DFT results

## Mg4Pt2GaGe, film with its surfaces parallel to the (11-20) planes, ~11 Å thick, indexed on the ordered crystal's axes
WC results
work function φ: 3.97 eV

## TaMo, film with its surfaces parallel to the (001) planes, thickness ≈ 11 Å, indexed as {110} in the underlying cubic cell
HLE17 results
work function φ: 5.00 eV

## (11-20)-oriented rhombohedral NaRhSe2 surface (#166), film 5.7 angstroms in thickness
TM results
work function φ: 4.21 eV

## (10-10)-oriented hexagonal Y3CBi surface (#194), film 11.7 angstroms in thickness
HSE results
work function φ: 3.45 eV

## (10-10)-oriented hexagonal Sr2Mg6Zn3 surface (#189), film 22.1 angstroms in thickness
WC results
work function φ: 2.25 eV

## (110)-oriented cubic ScTiCo2 surface (#225), film 4.3 angstroms in thickness
GGA-PBEsol results
work function φ: 3.68 eV

## (110)-oriented tetragonal ordered NiGa0.8Al0.2 surface (#123), film 4.1 angstroms in thickness
DFT-LDA results
work function φ: 4.96 eV

## (001)-oriented orthorhombic BaIrP surface (#64), film 15.4 angstroms in thickness
r²SCAN results
work function φ: 3.90 eV

## (110)-oriented cubic PdAgZn2 surface (#225), film 4.3 angstroms in thickness
GGA-PBEsol results
work function φ: 4.33 eV

## (010)-oriented orthorhombic V3W3Cr2 surface (#71), film 8.5 angstroms in thickness
GGA-PBEsol results
work function φ: 4.84 eV

## (001)-oriented tetragonal Tl2CdGeS4 surface (#121), film 9.7 angstroms in thickness
DFT-LDA results
remark: doubtful
work function φ: 5.46 eV

## (110)-oriented orthorhombic Mo2RhNi surface (#47), film 4.4 angstroms in thickness
r²SCAN+rVV10 results
work function φ: 4.92 eV